First-principles data

Calculations on amorphous Pr0.6Al0.4O1.5 on GaN with dielectric-dependent PBE0 (remark: a learned potential made the glass; 4f levels left out) yield a calculated Eg of the dielectric of 5.752 eV.
Calculations on rhombohedral Ga2O3 (01-12) on top of SrCu2O2 (100) with r2SCAN+rVV10 yield a work per unit area to separate the interface into two free surfaces of 1.86 J/m², a minimum atom–atom distance between film and substrate of 1.91 Å and an interfacial dipole of 1.41 eV.
Calculations on NbAs (101) on top of SrP (10-10) with r2SCAN+rVV10 (remark: this method failed a lab check: work of separation) yield a work per unit area to separate the interface into two free surfaces of 1.69 J/m².
With r2SCAN+rVV10, we obtain for F-43m CdS(110) on F-43m CdSe(110) a valence band offset ΔEv (positive if lower in CdSe) of -0.52 eV.